DFT results

When GaAl2InSb3As (Pm) is calculated with DFT-PBEsol, the ΔH_f is -0.11 eV/atom.
We ran DFT-PBEsol on L10 MnPt (+3% biaxial strain in the (100) plane, other dimensions held) and found that its net magnetic moment μ is 0.00 μ_B/atom.
When C34H24S2 (C2/c) is calculated with rVV10, the B_0 is 15 GPa.
We ran HISS on AgK5O2Te (P4/mmm) and found that its Debye temperature from elastic constants is 212.1 K.
We ran DFT-PBEsol on Ir6CrSc (P4/mmm) (remark: without LO-TO splitting) and found that its top zone-centre optical mode is 293 cm^-1.
We ran MEAM (force field) on CoCr (R-3m) and found that its V/N is 11.3 A^3/atom.
When rock-salt HgSe (at 3 GPa) is calculated with HSE12s, the density of states within about 0.2 eV of the Fermi energy is 0.373 states/eV per atom and the avg. Fermi velocity v_F is 6.803 10⁵ m/s.
We ran DFT-PBEsol on Hf6C2B (P-31m) (P-31m order with 67% unlike pairs) and found that its V/N is 16.5 A^3/atom.
When HgSnPb3Se5 (R3m) is calculated with evGW0@r2SCAN, the calculated minimum direct band gap is 0.503 eV.
When SnGe4C (Cm) (-1.5% uniaxial strain along [001]) is calculated with DFT (LDA), the density of states within about 0.2 eV of the Fermi energy is 0.099 states/eV per atom.
When Ir6Hf3TiY2 (Immm) is calculated with r2SCAN+SOC, the density of states within about 0.4 eV of the Fermi energy is 0.603 states/eV per atom.
When PtPdCaGe2 (I-4m2) is calculated with hybrid DFT (HSE06), the ΔH_f is -0.82 eV/atom.